DFT results

Crystal; Space group; Functional; Result
ScPd8Sn2; Immm; r²SCAN; average imaginary part of the interband relative permittivity (800–2500 nm) 30
Ba₄SbTe₂; I4₁/amd; r2SCAN+rVV10; enthalpy of formation -1.58 eV/atom
TlAg2CuF8; I-4; r²SCAN; electron effective mass m* 46.00 m₀
RbLi4Zn3F12; Im-3; r²SCAN; magnetic moment per atom 0.05 μB/atom
Nb₃FeN (niobium iron nitride); Cmcm; r²SCAN; magnetic moment per atom 0.00 μB/atom
Ca-Au-Ga compound CaAu₆Ga; P4/mmm; r²SCAN; "Au 5d orbital occupancy per atom 9.7; occupied Au 5d band center relative to the Fermi level -4.60 eV; Ga 4s orbital occupancy per atom 1.5; occupied Ga 4s band center relative to the Fermi level -6.65 eV; Ga 4p orbital occupancy per atom 2.4; occupied Ga 4p band center relative to the Fermi level -4.18 eV"
Mg-Zr-Pd compound Mg₄ZrPd₅; P4/mmm; r²SCAN; enthalpy of formation -0.70 eV/atom
KGdP₄O₁₂; C2/c; r²SCAN; "hole effective mass at 3° from the c axis 2.9 m₀; hole effective mass m_h* at 3° from the (100) normal 40 m₀"
Cs₂CdF₄ (cesium cadmium fluoride); I4/mmm; r²SCAN; electron effective mass m* 0.50 m₀
Sr-Zn compound Sr₂Zn; C2/m; r²SCAN; "electric field gradient (EFG) V_zz at zinc nuclei -4.86 ×10²¹ V/m²; asymmetry parameter of the electric field gradient at Zn 0.28; magnitude of e²qQ/h at the Zn site 14.3 MHz; Zn NQR frequency ν_NQR (highest line) 4.23 MHz"
La-Zn-Al compound La₂Zn₅Al; Cmcm; r²SCAN; "La 5d orbital occupancy per atom 2.8; occupied La 5d band center relative to the Fermi level -1.85 eV; La 4f orbital occupancy per atom 0.2; occupied La 4f band center relative to the Fermi level -1.24 eV; Zn 3d orbital occupancy per atom 10; occupied Zn 3d band center relative to the Fermi level -7.25 eV"
AgPdF₆ (silver palladium fluoride); Cc; r2SCAN shifted to the HSE06 gap; "long-wavelength refractive index 2.07; clamped-ion dielectric permittivity ε(∞) 4.28; refractive index at a wavelength of 589 nm 2.29; long-wavelength refractive-index anisotropy 0.104; refractive-index anisotropy at 589 nm 0.124; direct absorption onset at α = 1 μm⁻¹ 2.39 eV"